Computed values

We ran r2SCAN meta-GGA on BaSr2Si3O9 (P-1) and found that its band gap pressure coefficient is 77.9 meV/GPa, its calculated change in band gap per unit volumetric strain is -5.78 eV, its calculated direct-gap volume deformation potential aV is -5.78 eV and its bulk modulus under hydrostatic loading is 74.2 GPa.
We ran r2SCAN meta-GGA on GeN₂STi₄ (No. 187) and found that its colour parameter L* is 80, its a* (CIELAB colour) is -1, its CIELAB b* is 9 and its C*ab is 10.
When Ag₃NiO₈Pd₃ (No. 12) is calculated with r²SCAN+U (remark: elastically unstable), the elastic constant C11 is 195 GPa, the elastic constant C12 is 101 GPa, the elastic constant C13 is 69.2 GPa, the elastic constant C22 is 235 GPa, the elastic constant C23 is 114 GPa and the elastic constant C33 is 159 GPa.
We ran r2SCAN meta-GGA on Br₂Li₅N (No. 71) and found that its n-type DOS effective mass is 0.38 m_0, its effective DOS Nc (T = 300 K) is 5.9e+18 per cm³, its E_CB2 − E_CB1 is 2.01 eV, its effective mass (holes) is 6.9 m_0, its density-of-states mass md* for holes is 16 m_0 and its NV (300 K) is 1.7e+21 per cm³.
We ran r2SCAN meta-GGA on Fe4RuAl5 (P4/mmm) and found that its electric field gradient (EFG) Vzz at ruthenium nuclei is 4.70 ×10²¹ V/m², its Ru quadrupolar asymmetry parameter ηQ is 0.76, its abs(CQ) for Ru is 52.3 MHz and its highest pure quadrupole resonance frequency of ruthenium is 14.4 MHz.
When CsO₆PoSb (No. 74) is calculated with r2SCAN meta-GGA, the number of electrons in occupied 5p states per Cs atom is 6.0, the band center ε_5p − E_VBM of occupied Cs states is -5.61 eV, the number of electrons in occupied 5s states per Sb atom is 0.6, the band center ε_5s − E_VBM of occupied Sb states is -7.92 eV, the number of electrons in occupied 5p states per Sb atom is 1.1 and the band center ε_5p − E_VBM of occupied Sb states is -4.55 eV.
When O₁₀P₂Sn₂Zn (No. 43) is calculated with r²SCAN + spin-orbit coupling, the spin-orbit-induced spin splitting in the valence band is 1 meV and the spin splitting of the conduction band is 0.00 meV.
We ran r2SCAN meta-GGA on Mn₂Se₄Zn (No. 227) and found that its electric field gradient (EFG) Vzz at zinc nuclei is 0.00 ×10²¹ V/m², its electric field gradient (EFG) Vzz at manganese nuclei is 0.09 ×10²¹ V/m², its Mn quadrupolar asymmetry parameter ηQ is 0.00, its abs(CQ) for Mn is 0.679 MHz, its highest pure quadrupole resonance frequency of manganese is 0.204 MHz and its electric field gradient (EFG) Vzz at selenium nuclei is 3.50 ×10²¹ V/m².